Compound, System, Theory, Remark, Activation energy [eV], Reverse barrier height with respect to an intermediate [eV]
otherwise bare InAs(110), "reaction SH* → S* + H* (decomposition of an adsorbed fragment; the group's H moves to a surface As atom that is three or more bonds from its site, and its S atom bonds to a surface In atom that is two bonds from its site) at two bonded surface atoms (In-SH and As-H), 1.57 nm² cell", rev-vdW-DF2//r2SCAN+rVV10, r2SCAN+rVV10 missed its lab check on barriers, 0.83, 0.04